{"compound": "delta-AuSn", "space_group": "P63/mmc", "system": "+2.4% biaxial strain in the (0001) plane, other dimensions held", "method": "PET-OMat-S (machine-learned potential)", "min. optical phonon freq. at Γ (imag. as negative) [cm⁻¹]": 33.66}
{"compound": "lonsdaleite Si", "system": "-1% uniaxial strain along [0001]", "method": "PET-MAD-S 1.6 (machine-learned potential)", "min. optical phonon freq. at Γ (imag. as negative) [cm⁻¹]": 116.6, "average lattice thermal conductivity at 300 K [W/m·K]": 131.0, "κ_lat ⊥ c at 300 K [W/m·K]": 131.2, "lattice thermal conductivity parallel to c (300 K) [W/m·K]": 130.8, "average lattice thermal conductivity of the isotopically pure crystal at 300 K [W/m·K]": 140.0, "measured": "unstrained Si (Fd-3m): thermal conductivity 145 W/(m K); unstrained Si (cubic, Fd-3m): thermal conductivity 1.56 W/(cm K); unstrained Si (diamond cubic, Fd-3m): thermal conductivity 150 W/(m K) (300 K)"}
{"compound": "ordered BiTa₀.₅Nb₀.₅O₄", "space_group": "No. 3", "method": "DFT-PBEsol", "min. optical phonon freq. at Γ (imag. as negative) [cm⁻¹]": 63.94, "direction-averaged optical dielectric constant": 6.658, "mean long-wavelength refractive index": 2.580}
{"compound": "NbReMo2Se8", "space_group": "Pmm2", "system": "+1.5% biaxial strain in the (010) plane", "method": "rVV10", "min. optical phonon freq. at Γ (imag. as negative) [cm⁻¹]": 22.77}
{"compound": "HgBe2S2Se", "space_group": "R3m", "method": "HISS+SOC", "min. optical phonon freq. at Γ (imag. as negative) [cm⁻¹]": 50.34}
{"compound": "ordered Cd₀.₂Zn₀.₈O", "space_group": "No. 160", "method": "PET-OMAD-S (machine-learned potential)", "min. optical phonon freq. at Γ (imag. as negative) [cm⁻¹]": 39.82, "average lattice thermal conductivity at 300 K [W/m·K]": 10.95, "κ_lat ⊥ c at 300 K [W/m·K]": 13.44, "average lattice thermal conductivity of the isotopically pure crystal at 300 K [W/m·K]": 11.61}
{"compound": "ordered PbSnSeS₀.₅Te₀.₅", "space_group": "No. 8", "system": "+1% biaxial strain in the (001) plane", "method": "DFT-PBEsol", "remark": "doubtful: differences from other cells or methods may come from unequal k-meshes, smearings or other settings", "min. optical phonon freq. at Γ (imag. as negative) [cm⁻¹]": -35.86}
{"compound": "ordered Ga₀.₄Al₀.₆Sb", "space_group": "No. 160", "method": "DFT-PBEsol", "min. optical phonon freq. at Γ (imag. as negative) [cm⁻¹]": 33.96, "average lattice thermal conductivity at 300 K [W/m·K]": 27.00, "κ_lat ⊥ c at 300 K [W/m·K]": 29.50, "lattice thermal conductivity parallel to c (300 K) [W/m·K]": 21.98, "average lattice thermal conductivity of the isotopically pure crystal at 300 K [W/m·K]": 27.46}
{"compound": "ordered MgS₀.₈Te₀.₂", "space_group": "No. 119", "system": "+2% biaxial strain in the (001) plane, other dimensions held", "method": "SG4", "min. optical phonon freq. at Γ (imag. as negative) [cm⁻¹]": 50.32, "direction-averaged optical dielectric constant": 4.570, "mean long-wavelength refractive index": 2.138, "birefringence Δn (ne − no)": -0.004}
{"compound": "CdLaAuGa", "space_group": "F-43m", "method": "DFT-PBEsol", "min. optical phonon freq. at Γ (imag. as negative) [cm⁻¹]": 80.67}
{"compound": "Ga₂Ag₂GeO₆", "space_group": "No. 12", "system": "at 9 GPa", "method": "DFT-PBEsol", "min. optical phonon freq. at Γ (imag. as negative) [cm⁻¹]": 50.65}
{"compound": "Ga2AsPSe6Te2", "space_group": "P1", "method": "DFT-PBEsol", "min. optical phonon freq. at Γ (imag. as negative) [cm⁻¹]": 28.17}
{"compound": "Hf₃N (hafnium nitride)", "space_group": "No. 182", "method": "DFT-PBEsol", "min. optical phonon freq. at Γ (imag. as negative) [cm⁻¹]": 83.12}
{"compound": "Cd3AsBr2Cl", "space_group": "Pm", "method": "DFT (r2SCAN)", "min. optical phonon freq. at Γ (imag. as negative) [cm⁻¹]": 24.41}
{"compound": "Sr-Au-Al-Sn compound SrAu₂AlSn", "space_group": "No. 44", "method": "DFT-PBEsol", "min. optical phonon freq. at Γ (imag. as negative) [cm⁻¹]": 50.99}
{"compound": "MgCd₂WO₆ (magnesium cadmium tungsten oxide)", "space_group": "No. 146", "system": "at 5 GPa", "method": "DFT (r2SCAN)", "min. optical phonon freq. at Γ (imag. as negative) [cm⁻¹]": 14.55, "direction-averaged optical dielectric constant": 4.953, "mean long-wavelength refractive index": 2.225, "birefringence Δn (ne − no)": -0.026}